Within SevenNet-l3i5 (machine-learned potential), RuMo$_{3}$ in Immm is found to have a formation energy per atom of 0.07 eV per atom.
Within OFR2, MoV$_{5}$Si$_{2}$ in P$\bar{4}$m2 (remark: doubtful: it includes the strain energy of another functional's geometry) is found to have a formation energy per atom of -0.48 eV per atom.
Within LDA, AlGa3O4 in C2 is found to have a formation energy per atom of -2.02 eV per atom.
Bi2K2PbSn in P3m1, No. 156 was studied in r2SCAN, where its formation energy per atom equals -0.36 eV per atom.
GeHfO$_{4}$ in Cmmm was studied in LDA (remark: doubtful: it includes the strain energy of another functional's geometry), where its formation energy per atom equals -2.86 eV per atom.
Within HSE06, ordered AlP$_{0.25}$As$_{0.5}$Sb$_{0.25}$ in P$\bar{4}$2m (remark: doubtful: it includes the strain energy of another functional's geometry) is found to have a formation energy per atom of -0.53 eV per atom.
Within SOGGA11, W2SiP in P4mm is found to have a formation energy per atom of -0.24 eV per atom.
CaRbCsClI$_{3}$ in Imm2 was studied in MS-B86bl, where its formation energy per atom equals -1.80 eV per atom.
GaPtV in F$\bar{4}$3m was studied in r2SCAN, where its formation energy per atom equals -0.54 eV per atom.
Ag9Li in P4/mmm was studied in PET-OMat-S (machine-learned potential), where its formation energy per atom equals -0.04 eV per atom.
Within HSE06, Ti2Pt2SnSi in P-4m2 is found to have a formation energy per atom of -1.03 eV per atom.
Within SCAN+rVV10, Cu$_{4}$Ag in I4/m (remark: doubtful: it includes the strain energy of another functional's geometry) is found to have a formation energy per atom of 0.08 eV per atom.
AuIr$_{2}$Cr$_{3}$Zr$_{6}$ in Cmmm was studied in HSE06 (remark: doubtful), where its formation energy per atom equals -0.27 eV per atom.
Cu$_{4}$ZrLi in F$\bar{4}$3m was studied in RPA@r²SCAN, where its formation energy per atom equals -0.07 eV per atom.
Within r²SCAN+SOC, ordered Al$_{1.5}$Ga$_{0.5}$Se$_{3}$ in Cm is found to have a formation energy per atom of -0.92 eV per atom.
In$_{3}$BAs$_{3}$Sb in Pm was studied in WC (remark: doubtful: it includes the strain energy of another functional's geometry), where its formation energy per atom equals 0.13 eV per atom.